Simulation summary

With PBEsol, we obtain for K2LiSb (Cmcm) a heat of formation of -0.5 eV/atom. Calculations on La12AlSn3 (P4/mmm) with r2SCAN yield a heat of formation of -0.5 eV/atom. With RPA@r2SCAN, we obtain for ordered In0.6Al0.4N (C2/m) a heat of formation of -0.4 eV/atom. Calculations on Ti3SbTe6 (R-3) with PBEsol yield a heat of formation of -0.5 eV/atom. Calculations on Bi2S2Te (Immm) with rSCAN (remark: doubtful: it includes the strain energy of another functional's geometry) yield a heat of formation of -0.3 eV/atom. With RPA@r2SCAN, we obtain for LiVRhTl (F-43m) (remark: doubtful: it includes the strain energy of another functional's geometry) a heat of formation of -0.1 eV/atom. Calculations on Ag5BiO5 (C2/m) with SevenNet-0 (machine-learned potential) yield a heat of formation of -0.4 eV/atom. With LDA, we obtain for Sc4Y3Te (Cmmm) (remark: doubtful: it includes the strain energy of another functional's geometry) a heat of formation of 0.1 eV/atom. With LDA, we obtain for Mn2Cr3GaS8 (R-3m) (remark: not the ground state; doubtful: it includes the strain energy of another functional's geometry) a heat of formation of -0.3 eV/atom. With PBEsol, we obtain for NaICl2 (P6_3/mmc) a heat of formation of -1.1 eV/atom. Calculations on CeIrGa3 (I4mm) with LDA (remark: doubtful: it includes the strain energy of another functional's geometry) yield a heat of formation of -0.6 eV/atom. Calculations on Sn2Mg3S4Se (R3m) with SevenNet-0 (machine-learned potential) yield a heat of formation of -0.9 eV/atom.